First-principles data

Calculations on thermal atomic layer deposition of ruthenium on Ru(0001) with RuCp(CO)2Me as the precursor and N$_{2}$O as the co-reactant (doses: 10 Pa for 2 s then 100 Pa for 10 s, with 5 s purges) with a mean-field microkinetic model on r2SCAN+rVV10//rev-vdW-DF2 (worse than guessing on published processes) (remark: this model missed its lab check; the model has no sink for the precursor's carbon, so any that stays limits growth; near this end, the cycles swing, perhaps falsely, and their mean is taken) yield a T$_{low}$ of the atomic layer deposition window, scanned from 50 to 400 °C of 350 °C.

With a mean-field microkinetic model on optB88-vdW//rev-vdW-DF2 (worse than guessing on published processes), we obtain for thermal ALD of Rh on Rh(111) from Rh(CH2CHCH2)3, then HCOOH (doses: 10 Pa for 2 s then 100 Pa for 10 s, with 5 s purges) (remark: this model missed its lab check; the model has no sink for the precursor's carbon, so any that stays limits growth) a T$_{low}$ of the atomic layer deposition window, scanned from 50 to 400 °C of 400 °C.